DFT-r2SCAN predicts that WY<sub>6</sub>O<sub>12</sub> in R-3 has a calculated band gap of 3.5 eV.

r2SCAN+D4 predicts that Ti<sub>3</sub>Se<sub>4</sub> in P6<sub>3</sub>/m has a density of 5.09 g/cm³, an energy above competing phases of -19 meV/atom and a states at Fermi level of 0.30 per eV per atom.

DFT-r2SCAN predicts that Zn<sub>8</sub>Cu<sub>9</sub>Y<sub>2</sub> in R-3m has a resistivity at 300 K of a square wire 8 nm wide in r2SCAN of 32.9 μΩ cm.

DFT-r2SCAN predicts that MgHg4Cd3 in I4/mmm has a formation energy of 0.0 eV/atom.

DFT-HSE06 predicts that In<sub>2</sub>AgLa<sub>3</sub>Se<sub>8</sub> in Pmc2<sub>1</sub> has a calculated least direct gap of 1.47 eV.

DFT-r2SCAN gives IrOs2Te6 in Pbca a density of 11.03 g/cm³, an energy above competing phases of 38 meV/atom, a cohesive energy of 4.28 eV/atom and a states at Fermi level of 0.37 per eV per atom.

DFT-r2SCAN predicts that SnInPt<sub>4</sub>Hf<sub>2</sub> in P-3m1 has a density of 15.36 g/cm³, an energy above competing phases of 112 meV/atom, a cohesive energy of 6.06 eV/atom and a states at Fermi level of 0.17 per eV per atom.

r2SCAN+DMFT at 600 K with no U on the anions gives Ti<sub>3</sub>N<sub>3</sub>F in P4/mmm (double counting: following, bands: r2scan, kelvin: 600, wavelength: 633) a paramagnet's gap in DMFT's optics of 0.0 eV, a reflectance at 633 nm by DMFT of 51 %, an absorption coefficient at 633 nm by DMFT of 35.8 per μm, a weight of the conductivity under 0.5 eV by DMFT, as a share of the bands' of 92 %, a solar absorptance of a metal's flat surface by DMFT of 46 % and a daylight transmittance of a 10 nm film by DMFT of 79 %.

DFT-r2SCAN gives Al<sub>2</sub>NdLaO<sub>6</sub> in R32 (remark: 4f moments left out) a magnetic moment of 0.0 μB/atom.

DFT-r2SCAN gives PtCo<sub>2</sub>Rb<sub>2</sub>Te<sub>6</sub> in P-31m a formation energy of -0.5 eV/atom.

Boltzmann equation in r2SCAN predicts that WV<sub>4</sub>Cu<sub>3</sub>O<sub>16</sub> in P-1 (temperature: 300) (remark: without scattering by spins) has a mean lattice thermal conductivity at 300 K by the Boltzmann equation in r2SCAN of 2.63 W/(m K), a lattice thermal conductivity in its worst direction at 300 K by the Boltzmann equation in r2SCAN of 1.79 W/(m K) and a ratio of the best direction's lattice thermal conductivity to the worst's at 300 K by the Boltzmann equation in r2SCAN of 2.18.

HSEsol predicts that CsSmSiS4 in P212121 has a static dielectric constant of 9.

DFT-r2SCAN gives Ta<sub>2</sub>Ti<sub>2</sub>O<sub>9</sub> in I4<sub>1</sub>/amd a density of 6.05 g/cm³, an energy above competing phases of 12 meV/atom and a cohesive energy of 7.10 eV/atom.

DFT-r2SCAN gives Al<sub>4</sub>Ga<sub>3</sub>AgTl<sub>2</sub>S<sub>12</sub> in P1 a formation energy of -1.0 eV/atom.

r2SCAN with the gap of HSE06, with independent particles gives Ir<sub>2</sub>BiSbS<sub>2</sub> in P2<sub>1</sub> a film's extinction coefficient k at 365 nm of 2.24 and a film's refractive index n at 365 nm of 3.93.

DFT-r2SCAN predicts that ordered In<sub>0.5</sub>Al<sub>0.5</sub>N in I-42d has a calculated least direct gap of 1.81 eV. In experiments on In0.5Al0.5N (alloy, wurtzite, P63mc), the optical gap is 2.56 eV (film, sputtered on sapphire, degenerate n-type 10^20-10^21 cm-3, Burstein-Moss shifted).

DFT-r2SCAN predicts that KHf2Ni2Bi2Sb in P3m1 has a calculated band gap of 0.1 eV.

DFT-r2SCAN gives PdRhMgSb in P4/nmm a volume of 16 Å³/atom.

r2SCAN+rVV10 gives Si<sub>4</sub>TeS<sub>2</sub> in Pmn2<sub>1</sub> (temperature: 300) a lattice thermal conductivity in its best direction at 300 K by the Boltzmann equation in r2SCAN of 17.61 W/(m K), a mean lattice thermal conductivity with one isotope of each element at 300 K by the Boltzmann equation in r2SCAN of 8.98 W/(m K), a share of the heat-carrying phonons' scattering that is by four-phonon collisions at 300 K by the Boltzmann equation in r2SCAN of 8.4 %, a free path beyond which half of the heat is carried at 300 K by the Boltzmann equation in r2SCAN of 25.6 nm, a lattice thermal conductivity along a at 300 K by the Boltzmann equation in r2SCAN of 7.05 W/(m K) and a lattice thermal conductivity along b at 300 K by the Boltzmann equation in r2SCAN of 1.51 W/(m K).

DFT-HSE06 gives TiAlLaBaO<sub>6</sub> in F-43m a calculated least direct gap of 4.52 eV, a calculated band gap with spin-orbit coupling of 4.50 eV, a density of 6.34 g/cm³ and an energy above competing phases of 54 meV/atom.

DFT-r2SCAN predicts that Ni<sub>6</sub>CuO<sub>12</sub> in I-4m2 has a density of 5.35 g/cm³, an energy above competing phases of 20 meV/atom, a cohesive energy of 4.38 eV/atom and a states at Fermi level of 0.29 per eV per atom.

r2SCAN+rVV10 gives PbPtO2 in Imma a volume of 15 Å³/atom.

DFT-r2SCAN gives Rh2Zn in Immm a density of 10.97 g/cm³, an energy above competing phases of 105 meV/atom, a cohesive energy of 4.28 eV/atom and a states at Fermi level of 0.99 per eV per atom.

r2SCAN+rVV10 gives HoHCl<sub>2</sub> in P6<sub>3</sub>/mmc a volume of 19 Å³/atom.

DFT-r2SCAN predicts that Al<sub>3</sub>Ho in R-3m has a volume of 19 Å³/atom.

r2SCAN+rVV10 predicts that the (100) face of Sn<sub>8</sub>Si<sub>4</sub>TeSe<sub>5</sub>S<sub>10</sub> in P1 has a surface energy of 0.3 J/m2.

DFT-r2SCAN gives V5NiSi2 in P-4m2 a density of 6.18 g/cm³, a cohesive energy of 5.14 eV/atom and a states at Fermi level of 0.806 per eV per atom.

a learned potential, on a structure that the potential relaxed and DFT didn't predicts that AgSi<sub>2</sub>As<sub>3</sub> in Cc has a volume by a learned potential, on a structure that it relaxed and DFT didn't of 21.79 Å³ per atom, a formation energy by a learned potential, on a structure that it relaxed and DFT didn't of 0.012 eV per atom and an energy above rivals by a learned potential, on a structure that it relaxed and DFT didn't of 90 meV per atom.

DFT-HSE06 gives TlI-type AgCl a calculated band gap of 1.9 eV. In the lab, AgCl (rock-salt, Fm-3m) shows a band gap of 3.2 eV (300 K, indirect).

DFT-r2SCAN gives CdMg<sub>23</sub>Sr<sub>6</sub> in Fm-3m a shear modulus of 19 GPa and a Young's modulus of 47 GPa.

MPB, on r2SCAN+D3 with the gap of HSE06 gives Lu3BS6 in Cmc21 (gap: HSE06) a shortest wavelength at which a waveguide's dispersion is anomalous of 667 nm.

Boltzmann equation in the hybrid HSE06 predicts that ordered Mg<sub>0.5</sub>Hg<sub>0.5</sub>S in P-4m2 has a share of the lattice thermal conductivity that is tunnelling between modes at 300 K by the Boltzmann equation in HSE06 of 2.75 %, a ratio of the best direction's lattice thermal conductivity to the worst's at 300 K by the Boltzmann equation in HSE06 of 1.83, a lattice thermal conductivity in its worst direction at 300 K by the Boltzmann equation in HSE06 of 2.25 W/(m K), a mean width of the phonons, as a share of their frequency, at 300 K by the Boltzmann equation in HSE06 of 3.16 % and a mean lattice thermal conductivity in HSE06 at 300 K of 3.49 W/(m K).